adsorbate-free Ru (0001) facet, surface Ru atom (bonded to 9 Ru, and to F of the adsorbate; level with the adsorbate-free surface's top heavy atom; one of 3 alike) beside intact adsorbed TaF5, adsorption density 0.99 nm⁻² by r2SCAN ΔSCF on r2SCAN+rVV10 geometries (remark: its lab check passed, but had no case like this) -> Ru 3d5/2 core-level binding energy relative to E_F (calibrated against one experimental peak) 279.80 eV, XPS chemical shift of Ru 3d5/2 from the substrate component -0.19 eV, initial-state Ru 3d5/2 chemical shift referenced to the substrate signal -0.12 eV, final-state contribution to the Ru 3d5/2 core-level shift relative to the substrate peak -0.07 eV